Calculated properties

Formula; System; Theory; Remark; Result
β-Si3N4(0001) with 6.0 NH2 and 6.0 NH per nm²; those unreacted N-H bonds that were held in place (14 per cell) around the step N-H* + N-Hf(NH2)3* → (N)2Hf(NH2)2* + NH3 (earlier: HfCl4 binds at N-H and loses Cl as HCl, then NH3 replaces the grafted group's Cl with NH2, releasing HCl (three times)), 1.5 nm² cell; finite-field PBEsol; "not checked against measurements; each bond is taken as a local mode"; summed IR stretch intensity (before the step, E ⊥ surface) 99 km/mol
H/Si(001)-(2×1); those unreacted Si-H bonds that were held in place (14 per cell) around the step BH3(g) + H* → BH2* + H2(g) (at a surface Si atom), in-plane cell area of 2.4 nm²; finite-field PBEsol; "not checked against measurements; other bonds also changed, which the equation doesn't show; the product may have lower forms; each bond is taken as a local mode"; total IR intensity of their stretching modes after the reaction step (electric field normal to the surface) 164 km/mol